{"compound": "SiH2OH* dissociation to SiH2* and OH* on the silicon-terminated hexagonal MoSi2(10-11) surface", "method": "r2SCAN+rVV10//rev-vdW-DF2", "remark": "the same calculation in rev-vdW-DF2 missed its lab check; the surface itself rearranges", "activation barrier from the adsorbed reactant [eV]": 0.25}
{"compound": "migration of Cr atoms along the symmetric Σ7 [-111] tilt grain boundary on the (321) plane in fcc Au", "method": "PBEsol", "remark": "the same calculation in r2SCAN missed its lab check", "activation energy including any defect formation (along [-111]) [eV]": 1.01}
{"compound": "gas-phase dissociative ionization e⁻ + MgMe → Mg⁺ + CH3 + 2 e⁻", "method": "r2SCAN-D4//ωB97X-D3(BJ)", "remark": "not checked against measurements", "thermochemical threshold energy at 0 K [eV]": 8.52}
{"compound": "Al atom inserted into amorphous SiO2", "system": "for q = 0, averaged over cells with only the lowest-energy site of each counted", "method": "r2SCAN", "remark": "a learned potential made the glass", "Bader charge of Al [e]": 2.48, "net spin moment [μB]": 1}
{"compound": "half-Heusler MgAuSn", "expt.": "a = 6.41 Å (filled zinc blende type)", "method": "RPBE", "lattice constant a [Å]": 6.579}
{"compound": "HCOOH on AlN(0001) terminated by a 3:1 mix of NH2 and NH3 on the top Al atoms", "system": "molecular adsorption, coverage 1.00 nm⁻²", "method": "HSE06-D3//r2SCAN+rVV10", "remark": "not checked against measurements; the slab has an unscreened polarization field; at best metastable, as a reacted form is lower in r2SCAN+rVV10", "adsorption energy (negative if bound) [eV]": -0.60}
{"compound": "Ta solute atom at the [001] symmetric tilt Σ5 (210) grain boundary in face-centred cubic Cu", "system": "solute coverage of one atom per 0.86 nm²", "method": "r2SCAN", "remark": "not checked against measurements", "free-surface segregation energy from a substitutional site in bulk Cu (negative if bound) (solute at its most stable site on either fracture surface) [eV]": -0.45}
{"compound": "reaction Zr(N(CH3)2)2* → Zr(N(CH3)2)* + N(CH3)2* on Si-terminated ZrSi2(021) (axes c < a < b)", "method": "RPBE//rev-vdW-DF2", "remark": "this method puts whole depositions too far uphill", "reaction energy (each species adsorbed separately) [eV]": -0.58}